Simulation summary

When a neutral O interstitial defect in Au (27-atom simulation cell) is calculated with GGA-PBE (remark: doubtful), the electronic density of states near the Fermi level (within about 0.4 eV) is 0.247 states/eV per atom. We ran DFT-LDA on IrTe2 [C2/m] (under +0.75% of biaxial strain in the (11-20) plane) and found that its electronic density of states near the Fermi level (within about 0.4 eV) is 0.538 states/eV per atom. When a neutral O interstitial defect in delta-MoN [#186] (32-atom simulation cell) is calculated with GGA-PBEsol, the electronic density of states near the Fermi level (within about 0.4 eV) is 0.447 states/eV per atom. When In incorporated on the Ta sublattice in TaWS₃Se [#156] (substitution level 1/4) is calculated with PBE+D3(BJ), the electronic density of states near the Fermi level (within about 0.4 eV) is 0.241 states/eV per atom. When In substituting for Pt (site 3 of 3) in Pt4SSe7 [Pm] (1 in 8) is calculated with GGA-PBEsol, the electronic density of states near the Fermi level (within about 0.4 eV) is 0.236 states/eV per atom. When a neutral Hg vacancy in La-Hg compound LaHg₂ [#191] (36-atom simulation cell) is calculated with GGA-PBEsol, the electronic density of states near the Fermi level (within about 0.4 eV) is 0.730 states/eV per atom. When a neutral Ta vacancy in TaN [P63/mmc] (36-atom cell) is calculated with GGA-PBE, the electronic density of states near the Fermi level (within about 0.4 eV) is 0.235 states/eV per atom. We ran r²SCAN on P substituting for O (next to 1 Mg and 3 Mo) in Mg2Mo3O8 [P63mc] (1 in 16) (remark: doubtful: the cell's symmetry or starting geometry may have kept it from a lower structure) and found that its electronic density of states near the Fermi level (within about 0.4 eV) is 0.227 states/eV per atom. We ran GGA-PBEsol on a neutral As vacancy in strontium silver nickel arsenide (SrAgNiAs₂) [#119] (biaxially strained by +2% in the (001) plane, cell of 25 atoms) and found that its electronic density of states near the Fermi level (within about 0.4 eV) is 0.508 states/eV per atom. We ran GGA-PBE on Hf incorporated on the Sr sublattice in C14 SrMg₂ (substitution level 1/12) and found that its electronic density of states near the Fermi level (within about 0.4 eV) is 0.771 states/eV per atom. When the Co-Pt-Cu compound Co₃Pt₂Cu₃ [#99] is calculated with WC, the electronic density of states near the Fermi level (within about 0.4 eV) is 0.880 states/eV per atom, the spin polarisation near the Fermi level is -50.19 % and the max. atomic spin moment m_s is 1.725 μB. We ran r²SCAN on hafnium titanium nitride (HfTiN₂) [#59] and found that its electronic density of states near the Fermi level (within about 0.4 eV) is 0.324 states/eV per atom. We ran GGA-PBEsol on Sr incorporated on the La sublattice (next to 2 In, 2 La, 12 Ru and 4 Si) in lanthanum ruthenium indium silicide (La₂Ru₆InSi₃) [#25] (substitution level 1/4) and found that its electronic density of states near the Fermi level (within about 0.4 eV) is 0.817 states/eV per atom. When Ga incorporated on the Co sublattice in costibite (CoSbS) (substitution level 1/8) is calculated with GGA-PBEsol (remark: doubtful: the average over energy may be far from the value at the Fermi level itself, and can even change the other way), the electronic density of states near the Fermi level (within about 0.4 eV) is 0.315 states/eV per atom. When a neutral O vacancy (site 3 of 4) in tungsten rhenium oxide (W₂ReO₉) [#65] (24-atom simulation cell) is calculated with rSCAN (remark: doubtful), the electronic density of states near the Fermi level (within about 0.4 eV) is 0.295 states/eV per atom. When Cu4Zn [P-6m2] is calculated with GGA-PBEsol (remark: doubtful), the electronic density of states near the Fermi level (within about 0.4 eV) is 0.306 states/eV per atom.